HoIr2 in Fd-3m by DFT (r2SCAN) -> wavelength of the reflectance dip 520 nm, reflectance R(λ<sub>dip</sub>) 62 %
Y3MgC3 in Pmma by r2SCAN+rVV10 -> wavelength of the reflectance dip 550 nm, reflectance R(λ<sub>dip</sub>) 31 %
orthorhombic Sc-Mg-In compound ScMg<sub>2</sub>In in Amm2 by DFT (r2SCAN) -> wavelength of the reflectance dip 400 nm, reflectance R(λ<sub>dip</sub>) 51 %
Sc3IrIn2Al3 in P-62m by DFT (r2SCAN) -> wavelength of the reflectance dip 420 nm, reflectance R(λ<sub>dip</sub>) 41 %
Pd3Au3Ga2 in P-62m by DFT (r2SCAN) -> wavelength of the reflectance dip 530 nm, reflectance R(λ<sub>dip</sub>) 46 %
La2YIr4Ge3 in P-4m2 by DFT (r2SCAN) -> wavelength of the reflectance dip 670 nm, reflectance R(λ<sub>dip</sub>) 42 %
orthorhombic Ba-Mg-Zn compound Ba<sub>6</sub>Mg<sub>5</sub>Zn in Cmmm by DFT (r2SCAN) -> wavelength of the reflectance dip 720 nm, reflectance R(λ<sub>dip</sub>) 46 %
orthorhombic Ti-W-Re compound TiWRe in Cmcm by DFT (r2SCAN) -> wavelength of the reflectance dip 400 nm, reflectance R(λ<sub>dip</sub>) 52 %
NaCl-type LaP by r2SCAN+rVV10 -> wavelength of the reflectance dip 480 nm, reflectance R(λ<sub>dip</sub>) 29 %
orthorhombic Ho-Al compound Ho<sub>2</sub>Al in Pnma by DFT (r2SCAN) -> wavelength of the reflectance dip 430 nm, reflectance R(λ<sub>dip</sub>) 47 %
tetragonal Hf-Pt-Cu compound Hf<sub>2</sub>Pt<sub>3</sub>Cu in P4mm by DFT (r2SCAN) -> wavelength of the reflectance dip 670 nm, reflectance R(λ<sub>dip</sub>) 32 %
cubic Y-Ir-Al compound Y<sub>4</sub>IrAl<sub>12</sub> in Im-3m by DFT (r2SCAN) -> wavelength of the reflectance dip 700 nm, reflectance R(λ<sub>dip</sub>) 54 %
Ti4SnC2 in R-3m by DFT (r2SCAN) -> wavelength of the reflectance dip 560 nm, reflectance R(λ<sub>dip</sub>) 40 %
tetragonal La-Ag-Ga-Al compound LaAg<sub>2</sub>GaAl in P4/nmm by DFT (r2SCAN) -> wavelength of the reflectance dip 400 nm, reflectance R(λ<sub>dip</sub>) 35 %
trigonal La-Sc-Pt-Zn compound LaScPt<sub>2</sub>Zn<sub>2</sub> in P-3m1 by DFT (r2SCAN) -> wavelength of the reflectance dip 490 nm, reflectance R(λ<sub>dip</sub>) 39 %
monoclinic Y-Rh-Ga compound Y<sub>8</sub>RhGa<sub>2</sub> in C2/m by DFT (r2SCAN) -> wavelength of the reflectance dip 410 nm, reflectance R(λ<sub>dip</sub>) 45 %
tetragonal Sr-Au-Zn-Sn compound SrAuZnSn<sub>2</sub> in I-4m2 by DFT (r2SCAN) -> wavelength of the reflectance dip 390 nm, reflectance R(λ<sub>dip</sub>) 55 %
orthorhombic barium silicide (Ba<sub>2</sub>Si<sub>3</sub>) in Cmcm by DFT (r2SCAN) -> wavelength of the reflectance dip 610 nm, reflectance R(λ<sub>dip</sub>) 27 %
monoclinic scandium niobium carbide (ScNb<sub>5</sub>C<sub>6</sub>) in C2/m by DFT (r2SCAN) -> wavelength of the reflectance dip 520 nm, reflectance R(λ<sub>dip</sub>) 32 %
orthorhombic strontium tin oxide (Sr<sub>7</sub>Sn<sub>3</sub>O<sub>2</sub>) in Cmmm by DFT (r2SCAN) -> wavelength of the reflectance dip 480 nm, reflectance R(λ<sub>dip</sub>) 33 %
La3ThPa2N6 in C2/m by DFT (r2SCAN) -> wavelength of the reflectance dip 440 nm, reflectance R(λ<sub>dip</sub>) 15 %
tetragonal La-Mg-Cu compound La<sub>2</sub>MgCu<sub>2</sub> in P4/mbm by DFT (r2SCAN) -> wavelength of the reflectance dip 440 nm, reflectance R(λ<sub>dip</sub>) 45 %
LaCu4Al2 in I4/mmm by DFT (r2SCAN) -> wavelength of the reflectance dip 600 nm, reflectance R(λ<sub>dip</sub>) 55 %
tetragonal Ba-Ag-In-Sn compound BaAgIn<sub>2</sub>Sn in I4mm by DFT (r2SCAN) -> wavelength of the reflectance dip 530 nm, reflectance R(λ<sub>dip</sub>) 56 %
tetragonal Ba-Au compound Ba<sub>3</sub>Au in P4/mmm by DFT (r2SCAN) -> wavelength of the reflectance dip 740 nm, reflectance R(λ<sub>dip</sub>) 49 %
tetragonal yttrium ruthenium platinum germanide (YRuPtGe<sub>2</sub>) in I-4m2 by DFT (r2SCAN) -> wavelength of the reflectance dip 420 nm, reflectance R(λ<sub>dip</sub>) 37 %
orthorhombic Sr-Au-Bi compound Sr<sub>3</sub>Au<sub>4</sub>Bi<sub>4</sub> in Immm by r2SCAN+rVV10 -> wavelength of the reflectance dip 630 nm, reflectance R(λ<sub>dip</sub>) 44 %
Ag2Zn8Al in C2/m by DFT (r2SCAN) -> wavelength of the reflectance dip 400 nm, reflectance R(λ<sub>dip</sub>) 74 %
orthorhombic ordered BaSn<sub>1.5</sub>Ge<sub>0.5</sub> in Pmm2 by DFT (r2SCAN) -> wavelength of the reflectance dip 710 nm, reflectance R(λ<sub>dip</sub>) 40 %
orthorhombic ordered Cu<sub>3</sub>In<sub>0.5</sub>Al<sub>0.5</sub> in Pmm2 by DFT (r2SCAN) -> wavelength of the reflectance dip 460 nm, reflectance R(λ<sub>dip</sub>) 31 %
tetragonal Ti-Ta-Mo compound TiTa<sub>2</sub>Mo in P4/mmm by DFT (r2SCAN) -> wavelength of the reflectance dip 520 nm, reflectance R(λ<sub>dip</sub>) 48 %
orthorhombic Au-Al compound AuAl in Pnma by DFT (r2SCAN) -> wavelength of the reflectance dip 510 nm, reflectance R(λ<sub>dip</sub>) 61 %